Simulation summary

With LDA, we obtain for Cu6SSe3Tl2 in Cm, no. 8 an E_f of -0.16 eV/atom.